With r2SCAN meta-GGA, we obtain for tetragonal BaPtSe<sub>2</sub> in P4/mbm (temperature: 300) a maximum directional lattice thermal conductivity at 300 K from the Boltzmann transport equation with r2SCAN of 6.31 W/mK, a lattice thermal conductivity along the least conductive direction at 300 K (r2SCAN) of 1.79 W/mK, a r2SCAN anisotropy ratio (max/min) of the lattice thermal conductivity κ<sub>L</sub> at 300 K of 3.5, an isotropic average of the lattice thermal conductivity tensor at 300 K without isotopic disorder (phonon Boltzmann equation, r2SCAN meta-GGA) of 3.34 W/mK, a mean phonon Γ/ω (r2SCAN, 300 K) of 1.8 % and a coherence fraction κ<sub>C</sub>/(κ<sub>P</sub> + κ<sub>C</sub>) at 300 K from r2SCAN BTE calculations of 2 %.
With r2SCAN meta-GGA, we obtain for scheelite-type LiBiF<sub>4</sub> (temperature: 300) a maximum directional lattice thermal conductivity at 300 K from the Boltzmann transport equation with r2SCAN of 2.33 W/mK, an isotropic average of the lattice thermal conductivity tensor at 300 K without isotopic disorder (phonon Boltzmann equation, r2SCAN meta-GGA) of 2.10 W/mK, a four-phonon contribution to the total scattering rate of heat-carrying phonons at 300 K (BTE, r2SCAN) of 13 % and a phonon MFP at 50% of cumulative κ<sub>L</sub> at 300 K from the Boltzmann transport equation with r2SCAN of 21.9 nm.
Calculations on hexagonal NaI in P6<sub>3</sub>/mmc (temperature: 300) with r2SCAN+rVV10 yield a maximum directional lattice thermal conductivity at 300 K from the Boltzmann transport equation with r2SCAN of 1.37 W/mK, a r2SCAN BTE phonon thermal conductivity κ<sub>ph</sub> in the direction of poorest heat conduction at 300 K of 1.20 W/mK, a κ<sub>L</sub> anisotropy (max/min) at 300 K from the r²SCAN phonon BTE of 1.14, an isotropic average of the lattice thermal conductivity tensor at 300 K without isotopic disorder (phonon Boltzmann equation, r2SCAN meta-GGA) of 1.26 W/mK, an average frequency-normalised phonon linewidth at 300 K (Boltzmann transport, r2SCAN) of 7.1 % and a coherence fraction κ<sub>C</sub>/(κ<sub>P</sub> + κ<sub>C</sub>) at 300 K from r2SCAN BTE calculations of 6 %.
With r2SCAN meta-GGA, we obtain for ilmenite-type ZnTiO<sub>3</sub> (temperature: 300) a maximum directional lattice thermal conductivity at 300 K from the Boltzmann transport equation with r2SCAN of 6.81 W/mK, an isotropic average of the lattice thermal conductivity tensor at 300 K without isotopic disorder (phonon Boltzmann equation, r2SCAN meta-GGA) of 6.50 W/mK, a four-phonon contribution to the total scattering rate of heat-carrying phonons at 300 K (BTE, r2SCAN) of 11 % and a phonon MFP at 50% of cumulative κ<sub>L</sub> at 300 K from the Boltzmann transport equation with r2SCAN of 38.1 nm.
With r2SCAN meta-GGA, we obtain for rhombohedral LaAlO<sub>3</sub> (temperature: 300, grain: 20) a maximum directional lattice thermal conductivity at 300 K from the Boltzmann transport equation with r2SCAN of 11.49 W/mK, an isotropic average of the lattice thermal conductivity tensor at 300 K without isotopic disorder (phonon Boltzmann equation, r2SCAN meta-GGA) of 10.21 W/mK, a four-phonon contribution to the total scattering rate of heat-carrying phonons at 300 K (BTE, r2SCAN) of 9 % and a phonon MFP at 50% of cumulative κ<sub>L</sub> at 300 K from the Boltzmann transport equation with r2SCAN of 4.3 nm.
Calculations on rhombohedral Cu<sub>2</sub>GaRhO<sub>4</sub> in R-3m (temperature: 300) with r2SCAN meta-GGA yield a maximum directional lattice thermal conductivity at 300 K from the Boltzmann transport equation with r2SCAN of 50.79 W/mK, an isotropic average of the lattice thermal conductivity tensor at 300 K without isotopic disorder (phonon Boltzmann equation, r2SCAN meta-GGA) of 36.03 W/mK, a four-phonon contribution to the total scattering rate of heat-carrying phonons at 300 K (BTE, r2SCAN) of 14 % and a phonon MFP at 50% of cumulative κ<sub>L</sub> at 300 K from the Boltzmann transport equation with r2SCAN of 150.8 nm.
With r2SCAN meta-GGA, we obtain for rhombohedral RbIrS<sub>2</sub> in R-3m (temperature: 300) a maximum directional lattice thermal conductivity at 300 K from the Boltzmann transport equation with r2SCAN of 14.32 W/mK, a lattice thermal conductivity along the least conductive direction at 300 K (r2SCAN) of 3.70 W/mK, a r2SCAN anisotropy ratio (max/min) of the lattice thermal conductivity κ<sub>L</sub> at 300 K of 3.9, an isotropic average of the lattice thermal conductivity tensor at 300 K without isotopic disorder (phonon Boltzmann equation, r2SCAN meta-GGA) of 10.99 W/mK, a mean phonon Γ/ω (r2SCAN, 300 K) of 0.8 % and a coherence fraction κ<sub>C</sub>/(κ<sub>P</sub> + κ<sub>C</sub>) at 300 K from r2SCAN BTE calculations of 1 %.
With r2SCAN meta-GGA, we obtain for tetragonal La<sub>2</sub>ThO<sub>4</sub>Te in P4/mmm (temperature: 300) a maximum directional lattice thermal conductivity at 300 K from the Boltzmann transport equation with r2SCAN of 8.42 W/mK, a lattice thermal conductivity along the least conductive direction at 300 K (r2SCAN) of 3.24 W/mK, a r2SCAN anisotropy ratio (max/min) of the lattice thermal conductivity κ<sub>L</sub> at 300 K of 2.6, an isotropic average of the lattice thermal conductivity tensor at 300 K without isotopic disorder (phonon Boltzmann equation, r2SCAN meta-GGA) of 6.77 W/mK, a mean phonon Γ/ω (r2SCAN, 300 K) of 1.9 % and a four-phonon contribution to the total scattering rate of heat-carrying phonons at 300 K (BTE, r2SCAN) of 6 %.
Calculations on cubic Na<sub>4</sub>MgCr<sub>3</sub>O<sub>12</sub> in Ia-3 with r2SCAN meta-GGA yield a maximum directional lattice thermal conductivity at 300 K from the Boltzmann transport equation with r2SCAN of 1.12 W/mK, a phonon MFP at 50% of cumulative κ<sub>L</sub> at 300 K from the Boltzmann transport equation with r2SCAN of 4.7 nm, an isotropic average of the lattice thermal conductivity tensor at 300 K without isotopic disorder (phonon Boltzmann equation, r2SCAN meta-GGA) of 1.14 W/mK and a four-phonon contribution to the total scattering rate of heat-carrying phonons at 300 K (BTE, r2SCAN) of 17 %.
Calculations on ThSiO4 in I41/amd (temperature: 300) with r2SCAN meta-GGA yield a maximum directional lattice thermal conductivity at 300 K from the Boltzmann transport equation with r2SCAN of 17.76 W/mK, an isotropic average of the lattice thermal conductivity tensor at 300 K without isotopic disorder (phonon Boltzmann equation, r2SCAN meta-GGA) of 15.37 W/mK, a four-phonon contribution to the total scattering rate of heat-carrying phonons at 300 K (BTE, r2SCAN) of 4 % and a phonon MFP at 50% of cumulative κ<sub>L</sub> at 300 K from the Boltzmann transport equation with r2SCAN of 92.0 nm.
With r2SCAN meta-GGA, we obtain for tetragonal BaPdF<sub>4</sub> in I4/mcm (temperature: 300) a maximum directional lattice thermal conductivity at 300 K from the Boltzmann transport equation with r2SCAN of 3.23 W/mK, a lattice thermal conductivity along the least conductive direction at 300 K (r2SCAN) of 2.39 W/mK, a r2SCAN anisotropy ratio (max/min) of the lattice thermal conductivity κ<sub>L</sub> at 300 K of 1.4, an isotropic average of the lattice thermal conductivity tensor at 300 K without isotopic disorder (phonon Boltzmann equation, r2SCAN meta-GGA) of 2.68 W/mK, a mean phonon Γ/ω (r2SCAN, 300 K) of 4.3 % and a coherence fraction κ<sub>C</sub>/(κ<sub>P</sub> + κ<sub>C</sub>) at 300 K from r2SCAN BTE calculations of 9 %.
With r2SCAN meta-GGA, we obtain for orthorhombic LiSi<sub>2</sub>As<sub>3</sub> in Cmc2<sub>1</sub> (temperature: 300, grain: 50) a maximum directional lattice thermal conductivity at 300 K from the Boltzmann transport equation with r2SCAN of 16.12 W/mK, an isotropic average of the lattice thermal conductivity tensor at 300 K without isotopic disorder (phonon Boltzmann equation, r2SCAN meta-GGA) of 15.28 W/mK, a four-phonon contribution to the total scattering rate of heat-carrying phonons at 300 K (BTE, r2SCAN) of 14 %, a phonon MFP at 50% of cumulative κ<sub>L</sub> at 300 K from the Boltzmann transport equation with r2SCAN of 98.8 nm, a lattice thermal conductivity κ<sub>a</sub> at 300 K from r2SCAN BTE calculations of 14.66 W/mK and a κ<sub>L</sub> along b at 300 K (r2SCAN, phonon BTE) of 14.70 W/mK.
With r2SCAN meta-GGA, we obtain for KGaSnO4 in Pmmn (temperature: 300) a maximum directional lattice thermal conductivity at 300 K from the Boltzmann transport equation with r2SCAN of 6.26 W/mK, an isotropic average of the lattice thermal conductivity tensor at 300 K without isotopic disorder (phonon Boltzmann equation, r2SCAN meta-GGA) of 4.74 W/mK, a four-phonon contribution to the total scattering rate of heat-carrying phonons at 300 K (BTE, r2SCAN) of 7 % and a phonon MFP at 50% of cumulative κ<sub>L</sub> at 300 K from the Boltzmann transport equation with r2SCAN of 19.9 nm.
With r2SCAN meta-GGA, we obtain for TiPN3 in Pmc21 (temperature: 300) a maximum directional lattice thermal conductivity at 300 K from the Boltzmann transport equation with r2SCAN of 53.49 W/mK, an isotropic average of the lattice thermal conductivity tensor at 300 K without isotopic disorder (phonon Boltzmann equation, r2SCAN meta-GGA) of 32.39 W/mK, a four-phonon contribution to the total scattering rate of heat-carrying phonons at 300 K (BTE, r2SCAN) of 7 % and a phonon MFP at 50% of cumulative κ<sub>L</sub> at 300 K from the Boltzmann transport equation with r2SCAN of 74.4 nm.
With r2SCAN meta-GGA, we obtain for orthorhombic Li<sub>2</sub>UO<sub>4</sub> in Pbam (temperature: 300) a maximum directional lattice thermal conductivity at 300 K from the Boltzmann transport equation with r2SCAN of 17.96 W/mK, a lattice thermal conductivity along the least conductive direction at 300 K (r2SCAN) of 5.06 W/mK, a r2SCAN anisotropy ratio (max/min) of the lattice thermal conductivity κ<sub>L</sub> at 300 K of 3.6, an isotropic average of the lattice thermal conductivity tensor at 300 K without isotopic disorder (phonon Boltzmann equation, r2SCAN meta-GGA) of 9.65 W/mK, a mean phonon Γ/ω (r2SCAN, 300 K) of 2.5 % and a four-phonon contribution to the total scattering rate of heat-carrying phonons at 300 K (BTE, r2SCAN) of 6 %.
Calculations on Pb<sub>2</sub>Nd<sub>2</sub>O<sub>7</sub> pyrochlore (temperature: 300) with r2SCAN meta-GGA yield a maximum directional lattice thermal conductivity at 300 K from the Boltzmann transport equation with r2SCAN of 6.40 W/mK, an isotropic average of the lattice thermal conductivity tensor at 300 K without isotopic disorder (phonon Boltzmann equation, r2SCAN meta-GGA) of 6.42 W/mK, a four-phonon contribution to the total scattering rate of heat-carrying phonons at 300 K (BTE, r2SCAN) of 6 % and a phonon MFP at 50% of cumulative κ<sub>L</sub> at 300 K from the Boltzmann transport equation with r2SCAN of 77.9 nm.
With r2SCAN meta-GGA, we obtain for triclinic SrTh(PO<sub>4</sub>)<sub>2</sub> in P-1 (temperature: 300) a maximum directional lattice thermal conductivity at 300 K from the Boltzmann transport equation with r2SCAN of 2.64 W/mK, an isotropic average of the lattice thermal conductivity tensor at 300 K without isotopic disorder (phonon Boltzmann equation, r2SCAN meta-GGA) of 2.33 W/mK, a four-phonon contribution to the total scattering rate of heat-carrying phonons at 300 K (BTE, r2SCAN) of 8 %, a phonon MFP at 50% of cumulative κ<sub>L</sub> at 300 K from the Boltzmann transport equation with r2SCAN of 15.4 nm, a lattice thermal conductivity κ<sub>a</sub> at 300 K from r2SCAN BTE calculations of 2.16 W/mK and a κ<sub>L</sub> along b at 300 K (r2SCAN, phonon BTE) of 2.20 W/mK.
With r2SCAN+rVV10, we obtain for Tl2Cu2HfSe4 in C2/m (temperature: 300) a maximum directional lattice thermal conductivity at 300 K from the Boltzmann transport equation with r2SCAN of 1.12 W/mK, a r2SCAN BTE phonon thermal conductivity κ<sub>ph</sub> in the direction of poorest heat conduction at 300 K of 0.50 W/mK, a κ<sub>L</sub> anisotropy (max/min) at 300 K from the r²SCAN phonon BTE of 2.24, an isotropic average of the lattice thermal conductivity tensor at 300 K without isotopic disorder (phonon Boltzmann equation, r2SCAN meta-GGA) of 0.81 W/mK, a r2SCAN+vdW average phonon linewidth-to-frequency ratio at 300 K of 6.1 % and a proportion of κ<sub>lat</sub> due to interband phonon tunnelling at 300 K (r2SCAN with vdW interactions) of 17 %.
With r2SCAN meta-GGA, we obtain for monoclinic Y<sub>2</sub>CrO<sub>6</sub> in C2/c (temperature: 300) a maximum directional lattice thermal conductivity at 300 K from the Boltzmann transport equation with r2SCAN of 1.97 W/mK, a lattice thermal conductivity along the least conductive direction at 300 K (r2SCAN) of 1.36 W/mK, a r2SCAN anisotropy ratio (max/min) of the lattice thermal conductivity κ<sub>L</sub> at 300 K of 1.4, an isotropic average of the lattice thermal conductivity tensor at 300 K without isotopic disorder (phonon Boltzmann equation, r2SCAN meta-GGA) of 1.75 W/mK, a mean phonon Γ/ω (r2SCAN, 300 K) of 5.4 % and a coherence fraction κ<sub>C</sub>/(κ<sub>P</sub> + κ<sub>C</sub>) at 300 K from r2SCAN BTE calculations of 31 %.
With r2SCAN meta-GGA, we obtain for rhombohedral Y<sub>2</sub>ZnN<sub>2</sub>S in R-3m (temperature: 300) a maximum directional lattice thermal conductivity at 300 K from the Boltzmann transport equation with r2SCAN of 19.39 W/mK, a r2SCAN BTE phonon thermal conductivity κ<sub>ph</sub> in the direction of poorest heat conduction at 300 K of 17.25 W/mK, a κ<sub>L</sub> anisotropy (max/min) at 300 K from the r²SCAN phonon BTE of 1.12, an isotropic average of the lattice thermal conductivity tensor at 300 K without isotopic disorder (phonon Boltzmann equation, r2SCAN meta-GGA) of 19.15 W/mK, an average frequency-normalised phonon linewidth at 300 K (Boltzmann transport, r2SCAN) of 0.9 % and a coherence fraction κ<sub>C</sub>/(κ<sub>P</sub> + κ<sub>C</sub>) at 300 K from r2SCAN BTE calculations of 1 %.
With r2SCAN+U, we obtain for MgNiF6 in P312 (temperature: 300) a maximum directional lattice thermal conductivity at 300 K from the Boltzmann transport equation with r2SCAN of 10.12 W/mK, a lattice thermal conductivity along the least conductive direction at 300 K (r2SCAN) of 6.98 W/mK, a r2SCAN anisotropy ratio (max/min) of the lattice thermal conductivity κ<sub>L</sub> at 300 K of 1.4, an isotropic average of the lattice thermal conductivity tensor at 300 K without isotopic disorder (phonon Boltzmann equation, r2SCAN meta-GGA) of 8.08 W/mK, an average frequency-normalised phonon linewidth at 300 K (Boltzmann transport, r2SCAN) of 1.6 % and a coherence fraction κ<sub>C</sub>/(κ<sub>P</sub> + κ<sub>C</sub>) at 300 K from r2SCAN BTE calculations of 4 %.
Calculations on orthorhombic Li<sub>2</sub>HgSiO<sub>4</sub> in Pnma (temperature: 300) with r2SCAN meta-GGA yield a maximum directional lattice thermal conductivity at 300 K from the Boltzmann transport equation with r2SCAN of 4.45 W/mK, an isotropic average of the lattice thermal conductivity tensor at 300 K without isotopic disorder (phonon Boltzmann equation, r2SCAN meta-GGA) of 3.26 W/mK, a four-phonon contribution to the total scattering rate of heat-carrying phonons at 300 K (BTE, r2SCAN) of 15 % and a phonon MFP at 50% of cumulative κ<sub>L</sub> at 300 K from the Boltzmann transport equation with r2SCAN of 16.5 nm.
Calculations on zircon-type YAsO<sub>4</sub> (temperature: 300) with r2SCAN meta-GGA yield a maximum directional lattice thermal conductivity at 300 K from the Boltzmann transport equation with r2SCAN of 17.88 W/mK, an isotropic average of the lattice thermal conductivity tensor at 300 K without isotopic disorder (phonon Boltzmann equation, r2SCAN meta-GGA) of 13.38 W/mK, a four-phonon contribution to the total scattering rate of heat-carrying phonons at 300 K (BTE, r2SCAN) of 6 % and a phonon MFP at 50% of cumulative κ<sub>L</sub> at 300 K from the Boltzmann transport equation with r2SCAN of 35.5 nm.
With r2SCAN meta-GGA, we obtain for Ti3Ru2CuSb3 in Imm2 (temperature: 300) a maximum directional lattice thermal conductivity at 300 K from the Boltzmann transport equation with r2SCAN of 12.79 W/mK, a r2SCAN BTE phonon thermal conductivity κ<sub>ph</sub> in the direction of poorest heat conduction at 300 K of 11.19 W/mK, a κ<sub>L</sub> anisotropy (max/min) at 300 K from the r²SCAN phonon BTE of 1.14, an isotropic average of the lattice thermal conductivity tensor at 300 K without isotopic disorder (phonon Boltzmann equation, r2SCAN meta-GGA) of 12.15 W/mK, an average frequency-normalised phonon linewidth at 300 K (Boltzmann transport, r2SCAN) of 0.5 % and a phonon MFP at 50% of cumulative κ<sub>L</sub> at 300 K from the Boltzmann transport equation with r2SCAN of 68.3 nm.